Task: estimate the HSE06 ΔSCF result for a Ge atom (bonded to 3 Ge at 2.48 to 2.54 Å; 4.7 Å from the defect's centre; 2.1 Å into the Ge from the interface) at interstitial H (charge -1; 5.0 Å into the Ge from the interface) in a stack of GeO2 on (001) germanium (remark: atoms' shifts narrowly missed their lab check; one small model of the interface).
Answer: Ge 2p chemical shift relative to the same atom in the absence of the defect -0.86 eV

Q: What does HSE06 ΔSCF on r2SCAN geometries give for the Sb-P pair (Sb(Ge)–P(Ge)) in diamond-cubic Ge (Fd-3m, no. 227) (at the measured lattice, charge 0, atom: Ge with 1 P at 2.34 Å and 3 Ge at 2.45 to 2.46 Å, 2.3 Å from the defect) (remark: such values missed their lab check; one k-point can split like atoms by about 0.3 eV)?
A: The Ge 2p core-level binding energy shift from the defect-free crystal is 0.12 eV.